Simulation summary

| crystal | symmetry | functional | result | measured |
|---|---|---|---|---|
| Ti2CH2 | P3m1, #156 | phonons alone in r2SCAN, at 300 K | r2SCAN electron mean free path at 300 K, including any spin-orbit correction 12.2 nm; resistivity due to phonon scattering at 300 K, calculated with the r2SCAN functional and any correction for spin-orbit interaction 16.61 μΩ cm | - |
| Mg4RhPd | P4/nbm | phonons alone in r2SCAN, at 300 K | r2SCAN electron mean free path at 300 K, including any spin-orbit correction 22.3 nm; resistivity due to phonon scattering at 300 K, calculated with the r2SCAN functional and any correction for spin-orbit interaction 6.03 μΩ cm | - |
| Ti7B10N2 | P-6m2, #187 | phonons alone in r2SCAN, at 300 K | r2SCAN electron mean free path at 300 K, including any spin-orbit correction 11.7 nm; ρph(300 K) 25.76 μΩ cm | - |
| TaZrC2 | R-3m, #166 | the Boltzmann equation for a metal (on r2SCAN's electron-phonon coupling, with PBEsol's spin-orbit correction) | r2SCAN electron mean free path at 300 K, including any spin-orbit correction 6.1 nm; ρph(300 K) 17.75 μΩ cm; electrical resistivity of a square nanowire 8 nm wide at 300 K (r2SCAN, with any SOC correction) 30.8 μΩ cm; Drude relaxation time at 300 K (r2SCAN, with any spin-orbit correction) 7.2 fs; r2SCAN electrical resistivity anisotropy ratio (max/min, including any SOC correction) 1.15; electrical resistivity due to phonon scattering at 300 K in the direction of highest conductivity (r²SCAN plus any spin-orbit coupling correction) 16.19 μΩ cm | - |
| Y3C2 | P-3m1, #164 | phonons alone in r2SCAN, at 300 K | r2SCAN electron mean free path at 300 K, including any spin-orbit correction 9.7 nm; resistivity due to phonon scattering at 300 K, calculated with the r2SCAN functional and any correction for spin-orbit interaction 42.11 μΩ cm | - |
| Al3Zr5C | P63/mcm, #193 | phonons alone in r2SCAN, at 300 K | r2SCAN electron mean free path at 300 K, including any spin-orbit correction 2.0 nm; ρph(300 K) 103.38 μΩ cm | - |
| TiZr2B6 | P6/mmm, #191 | phonons alone in r2SCAN, at 300 K | r2SCAN electron mean free path at 300 K, including any spin-orbit correction 40.2 nm; ρph(300 K) 6.43 μΩ cm | - |
| rock salt hafnium(III) nitride | Fm-3m, #225 | the Boltzmann equation for a metal (on r2SCAN's electron-phonon coupling, with PBEsol's spin-orbit correction) | r2SCAN electron mean free path at 300 K, including any spin-orbit correction 4.3 nm; ρph(300 K) 16.33 μΩ cm; electrical resistivity of a square nanowire 8 nm wide at 300 K (r2SCAN, with any SOC correction) 22.7 μΩ cm; Drude relaxation time at 300 K (r2SCAN, with any spin-orbit correction) 3.6 fs; r2SCAN electrical resistivity anisotropy ratio (max/min, including any SOC correction) 1.00; electrical resistivity due to phonon scattering at 300 K in the direction of highest conductivity (r²SCAN plus any spin-orbit coupling correction) 16.33 μΩ cm | resistivity = 32 μΩ cm (NaCl type) |
| Bi3Te4 | R-3m, #166 | the Boltzmann equation for a metal (on r2SCAN's electron-phonon coupling, with PBEsol's spin-orbit correction) | r2SCAN electron mean free path at 300 K, including any spin-orbit correction 1.7 nm; resistivity due to phonon scattering at 300 K, calculated with the r2SCAN functional and any correction for spin-orbit interaction 198.60 μΩ cm; electrical resistivity of a square nanowire 8 nm wide at 300 K (r2SCAN, with any SOC correction) 183.3 μΩ cm; Drude relaxation time at 300 K (r2SCAN, with any spin-orbit correction) 3.2 fs; ratio of the resistivity along the least conductive direction to that along the most conductive 2.03; intrinsic (phonon-limited) resistivity along the easy transport direction at 300 K 164.93 μΩ cm | - |
| Ba2C12HF | P-6m2 | phonons alone in r2SCAN, at 300 K | r2SCAN electron mean free path at 300 K, including any spin-orbit correction 19.2 nm; resistivity due to phonon scattering at 300 K, calculated with the r2SCAN functional and any correction for spin-orbit interaction 9.93 μΩ cm | - |
| Be12BC5 | P4/mmm | phonons alone in r2SCAN, at 300 K | r2SCAN electron mean free path at 300 K, including any spin-orbit correction 11.4 nm; ρph(300 K) 35.04 μΩ cm | - |
| Al3ZnSc4 | R-3m, #166 | phonons alone in r2SCAN, at 300 K | r2SCAN electron mean free path at 300 K, including any spin-orbit correction 11.1 nm; ρph(300 K) 17.86 μΩ cm | - |
| TiSiTe | P-3m1, #164 | the Boltzmann equation for a metal (on r2SCAN's electron-phonon coupling, with PBEsol's spin-orbit correction) | r2SCAN electron mean free path at 300 K, including any spin-orbit correction 3.4 nm; resistivity due to phonon scattering at 300 K, calculated with the r2SCAN functional and any correction for spin-orbit interaction 98.67 μΩ cm; electrical resistivity of a square nanowire 8 nm wide at 300 K (r2SCAN, with any SOC correction) 92.0 μΩ cm; Drude relaxation time at 300 K (r2SCAN, with any spin-orbit correction) 7.7 fs; ratio of the resistivity along the least conductive direction to that along the most conductive 5.67; intrinsic (phonon-limited) resistivity along the easy transport direction at 300 K 71.58 μΩ cm | - |
| titanium(III) nitride | - | phonons alone in r2SCAN, at 300 K | r2SCAN electron mean free path at 300 K, including any spin-orbit correction 3.8 nm; ρph(300 K) 16.48 μΩ cm | resistivity = 21.7 μΩ cm (bulk) |
| Be16BC7 | P4/mmm, #123 | phonons alone in r2SCAN, at 300 K | r2SCAN electron mean free path at 300 K, including any spin-orbit correction 10.4 nm; ρph(300 K) 48.02 μΩ cm | - |
| TiZr2N | Immm, #71 | phonons alone in r2SCAN, at 300 K | r2SCAN electron mean free path at 300 K, including any spin-orbit correction 5.0 nm; ρph(300 K) 35.18 μΩ cm | - |
| Zr2ScC3 | C2/m, #12 | phonons alone in r2SCAN, at 300 K | r2SCAN electron mean free path at 300 K, including any spin-orbit correction 12.7 nm; ρph(300 K) 10.18 μΩ cm | - |
| Sc2SiS | Cmcm, #63 | phonons alone in r2SCAN, at 300 K | r2SCAN electron mean free path at 300 K, including any spin-orbit correction 6.0 nm; resistivity due to phonon scattering at 300 K, calculated with the r2SCAN functional and any correction for spin-orbit interaction 38.84 μΩ cm | - |
| Be2NiCo | P4/mmm, #123 | phonons alone in r2SCAN, at 300 K | r2SCAN electron mean free path at 300 K, including any spin-orbit correction 19.6 nm; ρph(300 K) 4.95 μΩ cm | - |